Calculated properties

H_i in the interface region of HfO2 on In-terminated InAs(001), 7.1 Å into the InAs from interface 2, the lower cation-terminated (001) face of InAs against HfO2, bonded to 1 As at charge +1, bonded to 1 In at charge -1 by r²SCAN (remark: one site in one model; shallow levels aren't counted; its depth differs with its charge) -> thermodynamically stable charge state for all Fermi levels in the InAs gap 1 e